{"formula": "Nb3Ta5Sc", "sg": "Imm2, No. 44", "xc": "r2SCAN-L", "remark": "doubtful: it includes the strain energy of another functional's geometry", "energy of mixing from ScNb8 and ScTa8 in the I4/mmm structure [meV/atom]": -5.074}
{"formula": "BaSiTe3", "sg": "P-1, No. 2", "case": "(1 0 0) surface, 22.6-Å-thick slab", "xc": "r2SCAN", "electron affinity [eV]": 3.42}